crystal  case  method  remark  net Pt deposition per ALD cycle at 200 °C [atoms/nm²]  net Si deposition per ALD cycle at 200 °C [atoms/nm²]
Pt(CH₃)₂(CO)₂–purge–SiH₄–purge–H₂–purge sequence for thermal ALD of PtSi on the Si-terminated PtSi(011) substrate (lattice constants b < a < c)  doses: 10 Pa for 2 s then 100 Pa for 10 s then 100 Pa for 10 s, with 5 s purges  a mean-field microkinetic model on rev-vdW-DF2 (worse than guessing on published processes)  this model missed its lab check; growth from the precursor alone may be false; the model has no sink for the precursor's carbon, so any that stays limits growth; saturation is unsure, as dense layers rebuild the surface; no growth of PtSi, with solid C favoured; that may be false, as this functional puts deposition too far uphill; not yet steady  0.013  0.013